Relaxed structures from a DFT study of Ti on Ga's site at the As core of the 90° Shockley partial in GaAs (F-43m)

They can include metastable forms and reference structures, such as a clean host or a free molecule. Learned potentials proposed many of the starting structures, and made any amorphous part.

The defect in the dipole's cell (As288Ga287Ti, charge -1, net moment 2 μB), relaxed in r2SCAN:
576
Lattice="19.6274 -19.6999 0.0151 21.968 19.6999 -0.0305 0 0 16.0337" pbc="T T T"
Ga 22.722 -15.998 0.009
As 22.624 -13.541 0.007
Ga 18.007 -12.705 0.008
As 10.985 -10.236 0.014
As 17.973 -10.244 0.007
Ga 20.292 -9.432 0.005
As 20.323 -6.974 0.007
As 27.196 -6.997 0.002
Ga 22.64 -6.152 0.004
Ga 29.5 -6.207 0.021
Ga 8.594 -6.113 0.015
As 29.547 -3.759 0.017
As 36.206 -3.775 -0.002
As 8.5 -3.657 0.016
As 22.758 -3.694 0.003
Ga 3.807 -2.866 0.013
Ga 18.189 -2.865 0.002
Ga 25.078 -2.864 -0.001
As 18.531 -0.422 0.002
Ga 1.104 0.415 0.022
As 35.452 2.85 -0.003
As 21.149 2.87 -0.001
As 14.362 3.001 -0.008
Ga 23.485 3.701 -0.001
Ga 16.645 3.751 0.002
As 30.611 6.125 0.007
As 16.714 6.186 0.007
As 23.59 6.158 -0.001
Ga 19.007 6.992 0
Ga 25.923 6.967 0.003
Ga 32.95 6.977 -0.01
As 12.133 9.411 -0.01
As 19.024 9.439 0.004
As 25.952 9.431 -0.002
Ga 14.427 10.213 0.028
Ga 21.321 10.265 -0.006
Ga 28.276 10.26 0.007
As 21.278 12.72 -0.009
As 28.246 12.725 -0.008
Ga 16.676 13.482 -0.006
Ga 23.582 13.543 -0.013
As 23.47 15.998 -0.022
Ga 18.831 16.807 -0.018
As 3.446 -0.415 0.078
Ga 7.907 0.398 0.058
Ga 30.625 3.642 0.067
As 14.395 12.652 0.071
Ga 31.855 -3.016 0.191
Ga 13.886 0.62 0.271
As 32.302 -0.613 0.596
Ga 11.643 0.61 1.303
As 34.648 -0.575 1.764
Ga 12.178 -6.045 1.942
As 12.239 -3.563 1.851
Ga 24.324 0.418 1.942
As 10.972 2.932 1.896
Ga 8.705 7.011 1.946
As 16.98 -16.813 2.008
Ga 19.284 -15.986 2.014
As 19.171 -13.533 2.011
As 26.048 -13.507 1.989
Ga 14.499 -12.705 2.012
Ga 21.476 -12.717 2.009
As 21.437 -10.263 2.007
As 28.307 -10.259 1.99
As 14.482 -10.232 2.006
Ga 30.615 -9.503 2.004
Ga 9.819 -9.384 2.026
Ga 16.812 -9.416 2.013
Ga 23.738 -9.439 2.008
As 30.601 -7.077 2.014
As 16.844 -6.952 2.019
As 23.761 -6.99 2.008
As 9.828 -6.892 2.014
Ga 26.064 -6.187 2.005
Ga 19.18 -6.146 2.013
As 5.022 -3.67 2.025
As 19.303 -3.687 2.018
As 26.143 -3.739 2.003
Ga 35.076 -2.982 2.011
Ga 21.64 -2.857 2.005
Ga 28.437 -2.945 2.016
Ga 14.682 -2.806 1.979
As 28.839 -0.538 1.988
As 21.966 -0.41 1.989
Ga 17.5 0.412 2.033
Ga 39.264 0.431 1.973
As 4.239 2.871 1.998
As 17.721 2.869 2.006
As 24.653 2.866 1.99
Ga 27.04 3.65 1.998
Ga 20.026 3.697 2.006
Ga 34.191 3.666 1.995
Ga 6.493 3.752 1.96
Ga 13.215 3.82 1.97
As 27.101 6.126 1.999
As 34.142 6.142 1.986
As 13.273 6.238 2.002
As 20.133 6.154 2.004
Ga 29.449 6.937 2.03
Ga 15.577 6.986 2.01
Ga 22.442 6.984 2.003
As 15.581 9.422 2.025
As 22.474 9.443 2
As 29.468 9.429 2.009
Ga 17.869 10.246 2.007
Ga 24.79 10.268 2
As 17.826 12.694 2.005
As 24.761 12.73 1.994
Ga 20.111 13.528 1.995
Ga 27.078 13.569 1.999
As 19.997 15.981 1.982
Ga 22.277 16.817 1.979
As 21.953 19.274 1.984
Ga 32.878 -6.27 2.113
Ga 7.343 -2.791 2.063
As 15.209 -0.397 2.061
Ga 4.647 0.423 2.065
As 31.836 2.843 2.057
As 32.828 -3.84 2.241
As 7.03 -0.338 2.203
Ti 31.156 0.419 2.526
As 11.755 -0.359 3.633
Ga 11.19 -2.747 3.913
As 38.08 -0.422 3.925
Ga 27.655 0.355 3.903
Ga 35.688 0.422 3.856
Ga 9.86 3.801 3.925
As 9.848 6.232 3.942
As 20.439 -16.824 4.016
Ga 22.731 -15.997 4.02
As 15.683 -13.535 4.012
As 22.62 -13.546 4.014
Ga 18.003 -12.715 4.015
Ga 24.911 -12.724 4.008
As 10.984 -10.252 4.024
As 17.973 -10.256 4.013
As 24.864 -10.279 4.009
Ga 27.159 -9.48 4
Ga 13.307 -9.379 4.004
Ga 20.291 -9.441 4.012
As 27.154 -7.05 4.01
As 20.324 -6.984 4.012
As 13.323 -6.891 3.983
Ga 29.461 -6.326 4.019
Ga 22.636 -6.156 4.01
Ga 15.68 -6.104 4.021
Ga 8.672 -5.998 4.025
As 29.436 -3.919 4.014
As 36.224 -3.756 4.02
As 22.75 -3.703 4.007
As 15.775 -3.639 4.031
As 8.697 -3.491 4.03
Ga 3.78 -2.878 4.017
Ga 25.064 -2.88 4.003
Ga 18.158 -2.847 4.02
As 3.441 -0.422 4.016
As 25.335 -0.431 3.983
Ga 1.123 0.42 3.994
Ga 14.053 0.397 4.048
Ga 20.867 0.42 4.026
As 28.188 2.792 4.012
As 14.288 2.87 3.957
As 21.162 2.871 4.005
As 35.421 2.874 3.982
As 7.576 2.998 3.989
Ga 16.584 3.684 4.003
Ga 23.499 3.696 3.995
Ga 37.753 3.702 3.978
As 16.684 6.139 4.012
As 23.604 6.16 4
Ga 12.139 7.018 4.004
Ga 18.984 6.962 4.006
Ga 25.937 6.979 3.998
Ga 32.951 6.955 4.001
As 12.129 9.443 4.011
As 19.011 9.415 4.006
As 25.974 9.452 3.998
Ga 14.437 10.202 4.034
Ga 21.309 10.251 4.004
Ga 28.305 10.299 4.004
As 21.269 12.706 3.998
As 28.306 12.785 3.996
Ga 16.68 13.495 4.015
Ga 23.57 13.531 3.994
As 23.452 15.986 3.985
Ga 18.841 16.827 3.979
As 18.518 -0.405 4.078
Ga 30.629 3.581 4.076
As 30.613 6.082 4.056
As 14.416 12.63 4.069
Ga 31.64 -3.019 4.265
Ga 8.07 0.608 4.289
As 31.089 -0.655 4.865
Ga 10.309 0.6 5.327
As 28.776 -0.638 5.833
As 34.772 -0.473 5.915
Ga 39.256 0.42 5.93
As 10.943 2.922 5.906
As 16.964 -16.822 6.015
Ga 19.273 -15.997 6.02
As 19.164 -13.541 6.021
As 26.046 -13.506 6.026
Ga 14.509 -12.7 6.015
Ga 21.47 -12.725 6.021
As 21.43 -10.27 6.019
As 28.309 -10.263 6.004
As 14.485 -10.231 6.004
Ga 30.611 -9.484 6.032
Ga 9.818 -9.389 6.027
Ga 16.816 -9.422 6.014
Ga 23.73 -9.449 6.012
As 30.603 -7.058 6.041
As 16.851 -6.962 6.01
As 23.746 -7.002 6.017
As 9.826 -6.898 6.027
Ga 19.184 -6.152 6.015
Ga 26.049 -6.213 6.015
Ga 12.173 -6.048 6.007
As 26.102 -3.773 6.02
As 4.997 -3.7 6.012
As 19.31 -3.697 6.012
As 12.226 -3.561 6.006
Ga 28.394 -3.038 6.005
Ga 21.645 -2.866 6.013
Ga 35.073 -2.935 6.012
Ga 7.303 -2.81 6.012
As 21.976 -0.419 6.023
Ga 24.294 0.431 6.001
As 4.235 2.876 6.012
As 17.7 2.865 6.013
As 24.636 2.876 6.005
Ga 13.234 3.713 5.971
Ga 20.019 3.686 6.005
Ga 27.008 3.677 5.986
Ga 34.238 3.685 6.027
Ga 6.5 3.754 6.019
As 20.127 6.146 6.009
As 27.089 6.145 6.007
As 13.259 6.162 5.991
As 34.157 6.153 6.006
Ga 8.711 7 5.964
Ga 15.557 6.96 6.016
Ga 22.441 6.973 6.003
Ga 29.432 6.961 6.032
As 15.574 9.402 6.034
As 22.471 9.432 6.005
As 29.461 9.444 6.014
Ga 17.868 10.225 6.01
Ga 24.787 10.253 6.002
As 17.835 12.671 6.005
As 24.751 12.713 5.997
Ga 20.113 13.53 6
Ga 27.066 13.546 5.994
As 20.001 15.988 5.986
Ga 22.284 16.825 5.989
As 21.98 19.285 5.969
Ga 32.901 -6.294 6.091
Ga 14.637 -2.778 6.058
As 6.749 -0.401 6.093
Ga 4.469 0.413 6.054
Ga 17.322 0.42 6.074
As 31.921 2.806 6.138
As 32.868 -3.867 6.165
As 14.929 -0.329 6.199
Ga 32.533 0.406 6.479
As 10.197 -0.386 7.637
Ga 10.811 -2.773 7.913
Ga 27.851 0.399 7.915
Ga 35.923 0.384 7.875
Ga 9.875 3.769 7.926
As 20.435 -16.826 8.026
Ga 22.725 -15.997 8.027
As 15.68 -13.531 8.024
As 22.626 -13.54 8.024
Ga 18.002 -12.71 8.027
Ga 24.908 -12.681 8.018
As 10.98 -10.251 8.034
As 17.968 -10.25 8.024
As 24.879 -10.238 8.018
Ga 13.313 -9.414 8.012
Ga 20.288 -9.435 8.023
Ga 27.184 -9.439 8.008
As 20.319 -6.977 8.025
As 27.201 -6.993 8.019
As 13.352 -6.94 7.989
Ga 22.636 -6.155 8.023
Ga 29.507 -6.204 8.039
Ga 8.593 -6.113 8.032
Ga 15.7 -6.138 8.018
As 29.56 -3.75 8.033
As 36.224 -3.792 8.001
As 8.5 -3.657 8.033
As 15.827 -3.682 8.013
As 22.75 -3.696 8.025
Ga 3.807 -2.866 8.029
Ga 18.186 -2.867 8.02
Ga 25.068 -2.867 8.018
As 18.529 -0.423 8.021
As 25.466 -0.424 7.96
As 38.225 -0.435 7.965
Ga 1.111 0.415 8.039
Ga 20.85 0.421 8.006
As 28.184 2.841 7.986
As 35.448 2.824 8.013
As 7.631 2.878 7.999
As 21.149 2.87 8.014
As 14.363 3 8.008
Ga 23.486 3.702 8.008
Ga 37.757 3.709 8.002
Ga 16.645 3.751 8.017
As 30.604 6.098 8.036
As 9.843 6.202 7.962
As 16.714 6.186 8.021
As 23.589 6.159 8.013
Ga 12.141 6.977 7.993
Ga 19.008 6.992 8.015
Ga 25.922 6.966 8.012
Ga 32.939 6.957 8.009
As 12.135 9.407 8.005
As 19.024 9.439 8.018
As 25.951 9.43 8.011
Ga 14.432 10.201 8.042
Ga 21.322 10.263 8.009
Ga 28.276 10.257 8.019
As 21.279 12.718 8.005
As 28.245 12.723 8.006
Ga 16.686 13.467 8.006
Ga 23.582 13.541 8.003
As 23.471 15.996 7.993
Ga 18.845 16.8 7.995
As 3.45 -0.416 8.095
Ga 7.907 0.397 8.074
Ga 30.591 3.608 8.079
As 14.405 12.637 8.083
Ga 31.875 -3.022 8.222
Ga 13.887 0.619 8.287
As 32.441 -0.637 8.754
Ga 11.643 0.61 9.319
As 34.731 -0.618 9.766
As 12.238 -3.565 9.868
As 10.972 2.931 9.912
As 16.986 -16.815 10.024
Ga 19.289 -15.985 10.03
As 19.173 -13.532 10.027
As 26.048 -13.508 10.006
Ga 14.471 -12.744 10.029
Ga 21.478 -12.715 10.026
As 14.465 -10.26 10.024
As 21.44 -10.26 10.024
As 28.307 -10.262 10.007
Ga 30.617 -9.513 10.02
Ga 9.817 -9.386 10.041
Ga 16.8 -9.432 10.03
Ga 23.742 -9.434 10.025
As 30.606 -7.087 10.027
As 16.837 -6.964 10.036
As 23.768 -6.982 10.024
As 9.827 -6.894 10.03
Ga 19.174 -6.152 10.031
Ga 26.073 -6.175 10.02
Ga 12.176 -6.047 9.958
As 5.021 -3.67 10.041
As 19.298 -3.692 10.038
As 26.162 -3.72 10.018
Ga 35.106 -3.038 10.025
Ga 21.634 -2.859 10.025
Ga 28.468 -2.936 10.032
Ga 14.681 -2.806 9.997
As 28.771 -0.478 9.972
As 21.957 -0.41 10.013
Ga 24.309 0.423 9.966
Ga 39.275 0.431 9.985
As 4.24 2.87 10.015
As 17.722 2.87 10.022
As 24.64 2.87 10.008
Ga 34.154 3.568 10.015
Ga 20.027 3.698 10.022
Ga 27.018 3.663 10.015
Ga 6.494 3.751 9.977
Ga 13.215 3.819 9.986
As 27.092 6.135 10.016
As 34.102 6.073 10.005
As 13.274 6.237 10.019
As 20.132 6.155 10.02
Ga 29.44 6.942 10.046
Ga 8.706 7.008 9.963
Ga 15.579 6.982 10.027
Ga 22.442 6.984 10.019
As 15.584 9.416 10.042
As 22.474 9.443 10.017
As 29.464 9.432 10.024
Ga 17.872 10.242 10.025
Ga 24.79 10.266 10.016
As 17.83 12.689 10.023
As 24.76 12.728 10.011
Ga 20.115 13.523 10.012
Ga 27.077 13.569 10.014
As 20.002 15.976 9.999
Ga 22.282 16.815 9.996
As 21.96 19.272 10
Ga 32.891 -6.309 10.129
Ga 7.342 -2.791 10.079
As 15.208 -0.397 10.078
Ga 4.648 0.422 10.083
Ga 17.498 0.413 10.052
As 31.706 2.768 10.136
As 32.856 -3.882 10.245
As 7.031 -0.338 10.22
Ga 31.022 0.39 10.451
As 11.754 -0.359 11.649
Ga 11.189 -2.747 11.929
As 38.087 -0.428 11.93
Ga 27.654 0.392 11.945
Ga 35.709 0.416 11.896
Ga 9.86 3.8 11.942
As 20.442 -16.824 12.033
Ga 22.733 -15.996 12.037
As 15.68 -13.54 12.028
As 22.621 -13.545 12.03
Ga 18.002 -12.717 12.029
Ga 24.912 -12.724 12.024
As 10.982 -10.257 12.038
As 17.972 -10.257 12.029
As 24.866 -10.278 12.025
Ga 27.161 -9.48 12.016
Ga 13.304 -9.384 12.019
Ga 20.291 -9.44 12.028
As 20.327 -6.983 12.028
As 27.156 -7.048 12.025
As 13.322 -6.894 11.998
Ga 29.466 -6.338 12.03
Ga 22.64 -6.153 12.026
Ga 15.678 -6.106 12.038
Ga 8.671 -5.997 12.04
As 29.454 -3.925 12.019
As 22.757 -3.698 12.023
As 15.773 -3.64 12.048
As 8.697 -3.49 12.046
Ga 3.78 -2.878 12.035
Ga 25.074 -2.876 12.02
Ga 18.155 -2.847 12.038
As 3.441 -0.423 12.035
As 25.346 -0.423 12
Ga 1.122 0.419 12.014
Ga 20.864 0.421 12.049
As 28.156 2.822 12.043
As 14.289 2.871 11.975
As 21.16 2.872 12.024
As 35.423 2.86 12.002
As 7.576 2.997 12.006
Ga 16.585 3.684 12.021
Ga 23.496 3.7 12.019
Ga 37.757 3.701 11.989
As 16.685 6.139 12.031
As 9.849 6.23 11.959
As 23.601 6.163 12.019
Ga 32.943 6.947 12.018
Ga 12.139 7.014 12.021
Ga 18.984 6.962 12.024
Ga 25.934 6.98 12.021
As 12.131 9.44 12.028
As 19.011 9.416 12.026
As 25.973 9.453 12.017
Ga 21.31 10.25 12.022
Ga 28.301 10.304 12.019
As 21.269 12.706 12.018
As 28.305 12.788 12.012
Ga 16.687 13.484 12.037
Ga 23.571 13.53 12.013
As 23.451 15.985 12.004
Ga 18.848 16.818 11.997
As 36.233 -3.766 12.052
As 18.516 -0.404 12.097
Ga 14.052 0.397 12.064
Ga 30.578 3.612 12.136
As 30.599 6.101 12.077
Ga 14.441 10.191 12.054
As 14.423 12.617 12.093
Ga 31.667 -3.054 12.242
Ga 8.07 0.608 12.307
As 31.148 -0.651 12.741
Ga 10.308 0.6 13.345
As 28.868 -0.623 13.805
As 34.791 -0.465 13.938
As 10.943 2.922 13.923
As 16.964 -16.821 14.029
Ga 19.274 -15.996 14.034
As 19.165 -13.539 14.036
As 26.046 -13.506 14.042
Ga 14.512 -12.696 14.032
Ga 21.472 -12.723 14.036
As 21.433 -10.267 14.035
As 28.309 -10.263 14.02
As 14.487 -10.228 14.019
Ga 30.611 -9.486 14.048
Ga 9.819 -9.385 14.04
Ga 16.818 -9.42 14.031
Ga 23.734 -9.444 14.028
As 16.854 -6.96 14.026
As 23.754 -6.994 14.032
As 9.826 -6.894 14.041
Ga 26.059 -6.202 14.031
Ga 19.187 -6.15 14.031
Ga 12.173 -6.046 14.022
As 26.126 -3.756 14.032
As 4.997 -3.7 14.03
As 19.313 -3.695 14.027
As 12.225 -3.56 14.021
Ga 28.428 -3.027 14.008
Ga 21.649 -2.864 14.029
Ga 35.068 -2.93 14.034
Ga 7.303 -2.81 14.03
As 21.985 -0.417 14.039
Ga 24.308 0.432 14.027
Ga 39.242 0.42 13.955
As 4.235 2.876 14.03
As 17.699 2.866 14.031
As 24.633 2.878 14.03
Ga 13.234 3.713 13.988
Ga 20.019 3.687 14.025
Ga 27 3.68 14.036
Ga 34.24 3.693 14.042
Ga 6.5 3.754 14.035
As 20.127 6.147 14.028
As 27.088 6.149 14.032
As 13.259 6.162 14.01
As 34.16 6.159 14.02
Ga 8.711 7 13.98
Ga 15.557 6.96 14.036
Ga 22.44 6.974 14.024
As 22.471 9.433 14.024
As 29.458 9.458 14.03
Ga 17.867 10.226 14.031
Ga 24.787 10.254 14.021
As 17.833 12.673 14.033
As 24.751 12.714 14.015
Ga 20.112 13.532 14.02
Ga 27.065 13.546 14.012
As 19.998 15.99 14.011
Ga 22.281 16.825 14.008
As 21.97 19.285 13.985
As 30.602 -7.059 14.057
Ga 32.897 -6.293 14.104
Ga 14.637 -2.777 14.074
As 6.748 -0.401 14.111
Ga 4.468 0.412 14.072
Ga 17.32 0.421 14.092
As 31.92 2.825 14.135
Ga 29.426 6.982 14.052
As 15.574 9.402 14.058
As 32.861 -3.864 14.175
As 14.927 -0.328 14.216
Ga 32.544 0.428 14.407
As 10.198 -0.386 15.654
Ga 10.812 -2.772 15.929
Ga 35.894 0.398 15.936
Ga 9.875 3.77 15.943
As 20.431 -16.825 16.043
As 15.689 -13.521 16.04
Ga 24.906 -12.682 16.034
As 24.877 -10.24 16.034
Ga 13.319 -9.404 16.027
Ga 27.181 -9.441 16.023
As 13.355 -6.933 16.004
Ga 15.704 -6.133 16.033
As 15.829 -3.678 16.029
As 25.502 -0.426 15.968
As 38.203 -0.429 15.988
Ga 20.853 0.421 16.022
Ga 27.916 0.376 15.989
As 28.22 2.831 16.01
As 7.631 2.879 16.016
Ga 37.759 3.718 16.013
As 9.843 6.204 15.979
Ga 12.14 6.981 16.011
